Calculated properties

A surface Mo atom (bonded to H and 10 Mo, and to Si of the adsorbate; level with the adsorbate-free surface's top heavy atom; one of 2 alike) beside the adsorbed product of the step SiH2Cl2 → SiH2Cl* + Cl* on clean Mo(110) (coverage 0.89 per nm²) was studied in r2SCAN on r2SCAN+rVV10 geometries (remark: the product may have lower forms), where its ground-state Bader charge of Mo equals 0.12 e and its QTAIM charge of Mo in the presence of the core hole, including the hole's charge equals -0.36 e.